compound & symmetry & theory & volume per atom [Å³ per atom] \\
\hline
C32H36N8O2Tl2 & P-1 & r2SCAN+rVV10 & 9.5 \\
monoclinic Cu2 Pt8 Sn1 & C2/m & r2SCAN & 15.1 \\
tetragonal Au2 Cu1 In1 Te4 & I$\bar{4}$2m & r2SCAN+rVV10 & 29.5 \\
cubic Ca4 P6 Rh7 & Im$\bar{3}$m & r2SCAN & 15.8 \\
tetragonal As1 B2 Mo5 & I4/mcm & r2SCAN & 12.8 \\
monoclinic Se3 Tl3 Y1 & P2$_{1}$/m & r2SCAN+rVV10 & 31.3 \\
orthorhombic Mn1 Rh3 & Pmmn & r2SCAN & 13.8 \\
orthorhombic Ir3 Sn5 Sr2 & Ibam & r2SCAN & 23.1 \\
half-Heusler ScPtBi & - & r2SCAN & 22.8 \\
tetragonal Ge3 In1 La2 Rh4 & P$\bar{4}$m2 & r2SCAN & 19.3 \\
tetragonal Al1 Ni12 V3 & P4/mmm & r2SCAN & 10.9 \\
tetragonal Ag1 Ge3 La2 Pt4 & P$\bar{4}$m2 & r2SCAN & 19.9 \\